DFT results

| formula | system | theory | remark | result |
|---|---|---|---|---|
| Si(110) slab with the remaining surface sites capped by H atoms | reaction GeCl3* + H* → GeCl2* + HCl(g) (elimination from an adsorbed fragment; the group's Cl leaves with the other site's H, and its Ge atom bonds to that site) at two bonded surface atoms (Ge-GeCl3 and Ge-H), 1.25 nm² cell | r²SCAN+rVV10 | its k-points omit Γ, so the gap may be too wide | calculated initial band gap E_g of the thin slab with its surface states 2.04 eV; calculated energy gap of the reacted thin slab including surface states once any gaseous product has left 1.59 eV |
| amorphous indium gallium zinc oxide with an atomic ratio of In:Ga:Zn = 5:1:6 | In atom (bonded to 5 O at 2.03 to 2.25 Å), defect-free, quenched sample 6 | HSE06 on r²SCAN geometries | such values missed their lab check, which had only other elements; a learned potential made the glass | ¹¹⁵In quadrupolar coupling constant C_Q -218 MHz |
| (0001) face of 4H-SiC fully covered with OH, one on each surface Si atom | ordered monolayer of the aminosilane C16H34F3NSi (O-H* + R-SiMe2(NMe2) → O-SiMe2R* + HNMe2, R = 12,12,12-trifluorododecyl), 2.44 molecules per nm², 1 per cell | BEEF-vdW on rev-vdW-DF2 geometries | not checked against measurements; on the hexagonally stacked one of this polytype's two terraces | reaction energy per molecule relative to the uncoated surface and gas-phase molecules (negative = favorable) -0.61 eV |
| amorphous In-Zn-O with In:Zn = 1:5 | Zn atom (bonded to 4 O; 2.66 Å from the defect) at an O vacancy holding one H (charge -1; as H on metal; the missing O was bonded to 2 In and 2 Zn; nearest metals Zn at 1.8 Å, In at 2.3 Å, In at 2.4 Å, Zn at 2.7 Å and Zn at 3.6 Å) | DFT-r2SCAN | such values missed their lab check; a learned potential made the glass; it may ionize in a larger cell; metals trap two of the electrons, and in HSE06 such forms are almost never as stable as charge +1; the sign means little, as η is near 1 | nuclear quadrupole coupling constant C_Q of ⁶⁷Zn 27.6 MHz; electric field gradient asymmetry parameter 0.90 |